{"compound": "Ca2In4S7O", "space_group": "R3m", "method": "r²SCAN+D3(BJ)-ATM", "remark": "doubtful: it includes the strain energy of another functional's geometry", "E_mix (ref. CaIn2O4 and CaIn2S4, both Fd-3m) [meV per atom]": 45.38}